Calculated properties

Calculations on the etch step (*Si)2(*SiI)SiI + H2O(g) → (*Si)2(*SiI)Si(OH) + HI(g) (H2O replacing I) on dimerized Si(100)-(2×1) with one terminal Si-I bond per dimer atom (1.18 nm² slab model) with transition-state theory on HSE06-D3(BJ)//r2SCAN+rVV10 (remark: r2SCAN+rVV10 missed its lab check on barriers; a higher saddle may lie on the way; includes the strain of a crowded layer) yield a log10 of the rate of crossing the barrier in s⁻¹ (from the gas at 1 Torr, per free site, 25 °C) of -13.8, a log10 of the rate of crossing the barrier in s⁻¹ (from the gas at 1 Torr, per free site, 250 °C) of -7.3, a log10 of the rate of crossing the barrier in s⁻¹ (from the gas at 1 Torr, per free site, 600 °C) of -3.8, a log10 of the rate constant of crossing the barrier in s⁻¹ (from the adsorbed state, 25 °C) of -8.2 and a log10 of the rate constant of crossing the barrier in s⁻¹ (from the adsorbed state, 250 °C) of -0.9.
With RPBE at r2SCAN's lattice, we obtain for the F_i–O_N center in GaN (charge 0, Cs symmetry, local vibrational mode: the 2nd highest of 5, mostly of atoms other than the defect's O and F) (remark: may lie within the host's longitudinal optical band) a harmonic wavenumber (72-site cell, one k-point) of 764 cm-1.
Calculations on Al(N(CH3)2)2(CH3) adsorbed on Al-terminated γ-TiAl(110) with optB88-vdW//rev-vdW-DF2 (remark: the same calculation in rev-vdW-DF2 missed its lab check on binding energies) yield a harmonic free energy of adsorption at 10 Pa (400 °C) of -0.40 eV.
Calculations on a substrate-free Hf0.5Zr0.5O2 film 6 cation layers thick, cut parallel to the (-111) plane of the monoclinic P21/c crystal (Hf and Zr in alternate planes, 2×1 cell, bare, doped with 2 La for Hf and 1 O vacancy per 88 Å² cell, dopants in the outermost cation layer) with LDA on r2SCAN+rVV10 geometries (remark: not checked against measurements) yield a solution energy (taking up hexagonal La2O3 and giving off monoclinic HfO2) of -0.837 eV per La and a change on doping in the vacuum-level step (face near the dopants minus far face) of -0.80 eV.
With HSE06 hybrid DFT, we obtain for the N_O–Hf_Si center in α-quartz SiO2 (charge +2, spin 1/2, about C1 symmetry, nucleus: O with 1 Si at 1.63 Å and 1 Hf at 1.91 Å, 2.74 Å from the atom with the most spin) an isotropic ¹⁷O hyperfine coupling a of -5.79 MHz, an axial ¹⁷O hyperfine coupling b (A∥ = a + 2b) of -3.19 MHz, a quadrupole coupling eQVzz/h of ¹⁷O of -3.09 MHz, a field-gradient asymmetry η of 0.54, a net spin on the atom (in its Voronoi cell) of 0.020 electrons and a net s spin on the atom (in its PAW sphere) of 0.001 electrons.
With r2SCAN with half a core hole, we obtain for an O atom (of a hydroxyl; neighbours Zn at 2.00 Å (which has 4 O), In at 2.21 Å (5 O), In at 2.27 Å (6 O); H at 0.971 Å; 0.97 Å from the defect) at interstitial H (charge +1; as a hydroxyl; nearest metals Zn at 2.2 Å, Ga at 2.5 Å, In at 2.6 Å, In at 2.9 Å and In at 2.9 Å) in amorphous In-Ga-Zn oxide (In:Ga:Zn = 3:1:2) (1 eV broadening, energy scale calibrated to ZnO's measured peak) (remark: such values missed their lab check; a learned potential made the glass) an onset of the O K-edge absorption (where the cross-section reaches 0.25 Mb) of 533.91 eV, a centroid of the O K-edge absorption (over 528 to 548 eV) of 539.94 eV, a peak energy of the O K-edge absorption (1st of 2 peaks) of 538.2 eV and a peak energy of the O K-edge absorption (2nd of 2 peaks) of 540.1 eV.
With HSE06 hybrid DFT, we obtain for Si on Te's site in ZnTe (space group F-43m) a distance from the Si atom to its nearest neighbour, Zn (charge +1) of 2.40 Å and a displacement of the Si atom from the lattice site (charge +1) of 0.18 Å.
Calculations on the Cu_i–Ca_Hf center in m-HfO2 (lowest-energy configuration for each charge state) with r2SCAN meta-GGA (remark: not checked against measurements) yield a relaxation volume (charge -1, Fermi level at the valence band top) of 14.3 Å³, a relaxation volume (charge -1, Fermi level at the conduction band bottom) of 13.4 Å³, a slope of the formation energy with tensile biaxial strain in the (001) plane (charge -1, Fermi level at the valence band top) of -259 meV/% and a slope of the formation energy with tensile strain under uniaxial stress along [100] (charge -1, Fermi level at the valence band top) of -119 meV/%.
With r2SCAN meta-GGA, we obtain for polar orthorhombic (Pca21) Hf0.75Zr0.25O2 with uncompensated vacancies on 6.25% of the O sites (stress-free, one quasi-random Hf24Zr8O60 cell, uniform polarization reversal with the polar and spacer layers swapping roles) (remark: not checked against measurements; an electronic state is unsure) an energy of the reversed state relative to the start, with the dopants left in place of 21.0 meV per formula unit.
Calculations on a Zn atom (with a share of the trapped electrons; neighbours O at 1.99, 2.04 and 2.09 Å; nearest metal Ga at 2.36 Å; 4.92 Å from the defect) at interstitial H (charge -1; as a hydroxyl; nearest metals Zn at 2.4 Å, Ga at 2.4 Å, Ga at 2.6 Å, Ga at 2.8 Å and Zn at 3.1 Å) in amorphous indium gallium zinc oxide with an atomic ratio of In:Ga:Zn = 1:3:6 with r2SCAN meta-GGA (remark: a learned potential made the glass; metals trap two of the electrons, and in HSE06 such forms are almost never as stable as charge +1) yield a gain of s electrons in the atom's sphere (relative to the same atom without the defect) of 0.09.
Calculations on gaseous Mo(CO)3(PF3) (name: tricarbonyl(trifluorophosphine)molybdenum) with binary-encounter-Bethe (BEB) theory on G0W0 levels//ωB97X-D3(BJ) (remark: not checked against measurements) yield a peak total electron-impact ionization cross section of 21.2 Å² and an electron energy at the peak of the ionization cross section of 90 eV.
With HSE06 on r2SCAN geometries, we obtain for an In atom (bonded to 5 O at 2.04 to 2.26 Å) in amorphous indium gallium zinc oxide with an atomic ratio of In:Ga:Zn = 2:1:3 (pristine, quenched model 5) (remark: such values missed their lab check, which had only other elements; a learned potential made the glass) a quadrupole coupling C_Q of ¹¹⁵In of 290 MHz.